Simulation summary

At the MACE-MPA-0 (machine-learned potential) level, Zn<sub>2</sub>HgS<sub>2</sub>Te in Imm2 shows a G<sub>Hill</sub> of 19.17 GPa, a modulus of elasticity (Hill average) of 50.87 GPa, a Poisson's ratio (Voigt–Reuss–Hill average) of 0.327, a v<sub>L</sub> (polycrystal) of 3.576 km/s, a polycrystalline transverse sound velocity of 1.814 km/s and a Θ<sub>D</sub> (elastic) of 207.4 K.
At the DFT-LDA level, WCu<sub>3</sub> in Pmmn (at the lattice parameters of WNi<sub>3</sub>) shows a calculated E<sub>gap</sub> of 0.00 eV.
According to SCAN0, AgCu<sub>2</sub>PSe<sub>4</sub> in I-42m has a calculated direct gap E<sub>g</sub>,dir of 2.402 eV.
According to DFT (r2SCAN), CoNi<sub>2</sub>CuSn<sub>4</sub> in P3m1 has a calculated density of 8.584 g cm⁻³, an average nearest-neighbor distance of 2.552 Å, a lattice parameter along the a axis of 3.980 Å, a lattice parameter c of 10.08 Å and an average Ni-site bond length (8 nearest neighbors) of 2.586 Å.
At the hybrid DFT (HSE06) level, gadolinium trihydride (GdH<sub>3</sub>) in P6<sub>3</sub>/mmc (under biaxial strain of -2% in the (0001) plane) shows a net magnetization of 1.75 μ_B/atom.
At the PBE0 level, layered LiCrO2 in R-3m (spins alternating (0001) planes) shows a net magnetization of 0.00 μ_B/atom.
According to hybrid DFT (HSE06), FeTa<sub>2</sub>TeS<sub>5</sub> in Cm has a calculated E<sub>gap</sub> of 0.00 eV.
According to DFT (PBEsol), bcc tin has a N(E) within ~0.2 eV of E<sub>F</sub> of 0.568 states/eV per atom and a Fermi-surface average of v<sub>F</sub> of 15.03 10⁵ m/s.
At the DFT-LDA level, Au<sub>2</sub>SiO<sub>3</sub> in P2<sub>1</sub>/m shows a calculated E<sub>gap</sub> of 1.07 eV.
According to hybrid DFT (HSE06), Mg<sub>3</sub>La<sub>4</sub>Sn in R-3m (at the lattice parameters of Mg<sub>3</sub>Y<sub>4</sub>Sn) has a N(E) within ~0.2 eV of E<sub>F</sub> of 0.603 states/eV per atom.
At the DFT-LDA level, Rh<sub>2</sub>B<sub>3</sub> in P6<sub>3</sub>/mmc shows a formation energy per atom of -0.16 eV per atom.
At the DFT (r2SCAN) level, TiNb<sub>3</sub>P<sub>4</sub> in Pmm2 shows a compression modulus of 144 GPa.